DFT results

yttrium(III) fluoride (No. 165)
functional: DFT (r2SCAN)
lattice thermal conductivity along the a axis at 300 K from the Boltzmann transport equation with r2SCAN: 2.03 W/(m·K)
κph(300 K) parallel to b from the Peierls–Boltzmann equation at the r²SCAN level: 2.03 W/(m·K)
c-axis phonon thermal conductivity κph at T = 300 K (Boltzmann transport equation, r²SCAN meta-GGA): 2.03 W/(m·K)
cutoff MFP giving half of the total lattice thermal conductivity at 300 K by the BTE with the r2SCAN meta-GGA: 6.3 nm
average LTC at 300 K excluding isotope scattering, from r2SCAN Boltzmann transport calculations: 2.03 W/(m·K)
four-phonon scattering rate of heat-carrying phonons normalized to their total rate at 300 K (Boltzmann equation, r2SCAN functional): 13.1 %